KYSiSe3S in P21
functional: MACE-MPA-0 (machine-learned potential)
enthalpy of formation: -1.29 eV/atom

Zr3TiNi8 in Immm
functional: PET-OMat-S (machine-learned potential)
enthalpy of formation: -0.38 eV/atom